DFT results

compound & space group & method & result \\
\hline
NiPt6Zn5 & Immm & DFT (r2SCAN) & V$_{zz}$ at the Ni nucleus -4.49 ×10²¹ V/m²; η of the EFG at Ni 0.92; size of the Ni NMR quadrupolar coupling C$_{Q}$ 17.6 MHz; max. NQR freq. (Ni) 9.97 MHz \\
PtCoMo$_{2}$ & Pmmm & DFT (r2SCAN) & V$_{zz}$ at the Co nucleus -0.95 ×10²¹ V/m²; η of the EFG at Co 1; V$_{zz}$ at the Pt nucleus 5.41 ×10²¹ V/m²; η of the EFG at Pt 0.63 \\
Ir$_{2}$Ba$_{3}$H$_{12}$ & P$\bar{3}$m1 & DFT (r2SCAN) & V$_{zz}$ at the Ir nucleus -1.01 ×10²¹ V/m²; η of the EFG at Ir 0.00; size of the Ir NMR quadrupolar coupling C$_{Q}$ 19.9 MHz; max. NQR freq. (Ir) 9.93 MHz \\
La2RuIr3 & P63/mmc & DFT (r2SCAN) & V$_{zz}$ at the Ru nucleus -4.70 ×10²¹ V/m² \\
Au$_{2}$PtNi & P4mm & DFT (r2SCAN) & V$_{zz}$ at the Pt nucleus 1.33 ×10²¹ V/m²; η of the EFG at Pt 0.00 \\
Sc5Ni4Au & P4/mmm & DFT (r2SCAN) & V$_{zz}$ at the Au nucleus -6.54 ×10²¹ V/m²; η of the EFG at Au 0.00; size of the Au NMR quadrupolar coupling C$_{Q}$ 86.5 MHz; max. NQR freq. (Au) 43.3 MHz \\
Zn$_{2}$Y$_{2}$Ca & P4/mbm & DFT (r2SCAN) & V$_{zz}$ at the Ca nucleus 2.85 ×10²¹ V/m²; η of the EFG at Ca 0.13; size of the Ca NMR quadrupolar coupling C$_{Q}$ 2.81 MHz; max. NQR freq. (Ca) 0.602 MHz; V$_{zz}$ at the Y nucleus 4.57 ×10²¹ V/m²; η of the EFG at Y 0.26 \\
Ti$_{2}$HgCaO$_{6}$ & C2/c & DFT (r2SCAN) & V$_{zz}$ at the Hg nucleus -49.0 ×10²¹ V/m²; η of the EFG at Hg 0.09 \\